Calculated properties

[a learned potential, on slabs that it relaxed and DFT didn't] Fe₃Co₂As₄ (P4₂/m): area-weighted surface energy of the Wulff shape (MLIP-relaxed slabs, no DFT relaxation) = 1.06 J/m², area fraction of the dominant facet family in the Wulff shape (MLIP-relaxed slabs, no DFT relaxation) = 47 %, flatness of the Wulff construction from slabs optimized with a machine-learned interatomic potential and not with DFT = 1, equilibrium morphology elongation (slabs optimised with an ML potential, not with DFT) = 1.28, sphericity Ψ of the Wulff construction from slabs optimized with a machine-learned interatomic potential and not with DFT = 0.91
[a learned potential, on slabs that it relaxed and DFT didn't] M-niobium(V) oxide: area-weighted surface energy of the Wulff shape (MLIP-relaxed slabs, no DFT relaxation) = 0.81 J/m², area fraction of the dominant facet family in the Wulff shape (MLIP-relaxed slabs, no DFT relaxation) = 74 %, flatness of the Wulff construction from slabs optimized with a machine-learned interatomic potential and not with DFT = 1, equilibrium morphology elongation (slabs optimised with an ML potential, not with DFT) = 1.63, sphericity Ψ of the Wulff construction from slabs optimized with a machine-learned interatomic potential and not with DFT = 0.82